Within DFT (r2SCAN), Pd2La6C (space group No. 14) is found to have a plasma frequency of 1.63 eV, a rms Fermi velocity of 1.81 ×10⁵ m/s, a resistivity times mean free path of 36.4 ×10⁻¹⁶ Ω m², a lowest plasma frequency of 1.53 eV, a highest plasma frequency of 1.70 eV and a resistivity times mean free path along best axis of 32.6 ×10⁻¹⁶ Ω m².
Within hybrid DFT (HSE06), C12H17N3O3 (space group No. 2) is found to have a calculated least direct gap of 2.78 eV and a calculated band gap with spin-orbit coupling of 2.76 eV.
Ga2Zn2Mg7 (space group No. 12) was studied in DFT (r2SCAN), where its reflectance (450 nm) equals 83 %, its reflectance (550 nm) equals 83 %, its reflectance (633 nm) equals 83 % and its reflectance (650 nm) equals 83 %.
Within r²SCAN+rVV10 shifted to the HSE06 gap, C26H40O2 (space group No. 2) is found to have an onset of direct absorption at 1 per μm of 3.81 eV, a calculated onset above band gap of 0.00 eV, an onset of direct absorption at 10 per μm of 3.85 eV, a direct absorption at 589 nm of 0.00 per μm and an efficiency of an ideal solar cell 0.5 μm thick by direct absorption of 0.2 %.